First-principles data

Crystal  Case  Method  Remark  Lowest segregation energy, referenced to a substitutional site in bulk Rh (negative values favour segregation) [eV]
Mo at the Σ7 (321)[-111] symmetric tilt grain boundary in fcc Rh  one solute atom per 0.81 nm²  DFT (PBEsol)  the same calculation in r2SCAN missed its lab check  -0.02